At the r²SCAN level, La2PtAu3Ge4 (P-4m2, no. 115) shows a product of resistivity and electron mean free path along the least favourable axis of 26.9 ×10⁻¹⁶ Ω m².

According to r²SCAN, Ti4RhIr (P4/mmm) has a minimum Ti–Ir interatomic distance of 2.68 angstrom and a minimum Ti–Rh interatomic distance of 2.68 angstrom.

At the HSE06 level, Mn2CrNpO8 (Cmm2) shows a calculated bandgap energy of 1.9 eV.

According to r²SCAN, Sc2Ni21B6 (Fm-3m, no. 225) (remark: metallic, and in good metals electrons carry most of the heat) has a B/G ratio of 2.43, a longitudinal wave velocity of 6.66 km s⁻¹, a transverse sound velocity of 3.43 km s⁻¹, an average speed of sound of 3.84 km s⁻¹, a Θ_D of 533 K and a minimum lattice contribution to the thermal conductivity of 1.6 W/(m·K).